Simulation summary

Crystal, System, Theory, Remark, Surface energy (mean of both faces) [J/m²], ΔE vs. bulk monoclinic (P21/c) [meV per cation], Energy of the parent bulk crystal relative to the bulk monoclinic (P21/c) phase [meV per cation], Absolute difference in E_vac between the top and bottom surfaces [eV]
a free-standing (110) film of 3 cation layers cut from non-polar orthorhombic (Pbcn) HfO2, "indexed on a 4.9 × 5.7 × 5.2 Å cell, bare", r2SCAN on r2SCAN+rVV10 geometries, not checked against measurements, 1.60, 743.6, 92.7, 0.00